First-principles data

formula & symmetry & system & functional & γ$_{surf}$ [J m-2] \\
\hline
intermetallic Mg$_3$PdIn & C2/m & (100) slab, 10.2 Å thick & SevenNet-l3i5 (machine-learned potential) & 0.51 \\